Compound; Symmetry; Functional; Remark; Transverse wave speed c_T in a polycrystalline solid [km s⁻¹]; Debye temperature (elastic) [K]
Cr2CoB2; P4/mbm; DFT-PBEsol; -; 4.974; 808.0
Y3Cu2AgAl3; P-6; PET-MAD-S 1.6 (machine-learned potential); -; 2.919; 356.1
NbVAu10; C2/m; MACE-MPA-0 (machine-learned potential); not the ground state; 1.312; 169.3
Ni2Ru2Co4Si3Ge; Pm; PET-OMat-S (machine-learned potential); -; 3.129; 459.7
TiWMo4Cr2C8; Fmm2; MACE-MPA-0 (machine-learned potential); -; 4.066; 631.2
Hf4CoAg; P4/mmm; DFT-PBEsol; -; 2.138; 269.1
Hg6Zn3Cd3Se4Te8; C2; Stillinger-Weber (force field); -; 1.638; 175.4
LaInZnTe3; P2_1/m; DFT-PBEsol; -; 1.609; 164.9
Hf2SiGe; P4/mmm; DFT-r2SCAN; -; 2.301; 285.4
BaSr3Cu2As2O2; Pm; DFT-r2SCAN; -; 2.599; 306.2
Ta5VFeIr; Pmm2; PET-OMat-S (machine-learned potential); -; 2.445; 321.2
TaNbMnRu3; I4/mmm; MACE-MPA-0 (machine-learned potential); -; 2.474; 333.2
La2CuNiRu2Ge4; C222; SevenNet-0 (machine-learned potential); -; 1.801; 228.4
V5RuFe4; P4/mmm; DFT-PBEsol; -; 2.924; 430.9
Hf4Ta4GaSi3; P2; DFT-r2SCAN; -; 3.136; 398.9
SrCaU2O8; P2/m; DFT-PBEsol; -; 2.849; 403.4
AuAlS2; P2/c; DFT-PBEsol; -; 2.366; 298.4
RuCo2Ni2Al5; P4mm; DFT-PBEsol; -; 3.962; 575.0
MgCd3Te2Se2; Cmm2; MACE-MPA-0+D3(BJ) (machine-learned potential); -; 1.542; 164.3
CuAuInAlTe4; I-4; DFT-PBEsol; -; 1.748; 189.0
Bi7SbP6Se2; Cm; PET-OMat-S (machine-learned potential); -; 1.524; 169.0
Hf5Zr3S4; Cm; PET-OMat-S (machine-learned potential); -; 2.600; 319.0
HfZr3Ir4Ni4; Cm; PET-OMat-S (machine-learned potential); -; 2.204; 292.9
PdCu2Au2; C2/m; PET-OMAD-S (machine-learned potential); -; 1.622; 225.0